Computed values

formula	system	method	result
N,N'-diisopropylacetamidine adsorbed on bare Cu(111)	non-dissociative adsorption, θ = 0.67 nm⁻²	rev-vdW-DF2	shortest N-Cu bond length between adsorbate and surface 2.11 Å
imidazole adsorbed on bare Cu2O(111)	non-dissociative adsorption, θ = 0.81 nm⁻²	r2SCAN+rVV10	shortest N-Cu bond length between adsorbate and surface 1.86 Å; largest change in C-N bond length on adsorption 0.016 Å